Calculated properties

Calculations on H in fcc Ir (at the Σ5 (001) twist GB) (1.35 solute atoms per nm²) with RPBE (remark: the same calculation in r2SCAN missed its lab check) yield a solute segregation energy from its most stable site in bulk Ir to the most favourable segregation site (negative for exothermic segregation) of -0.63 eV.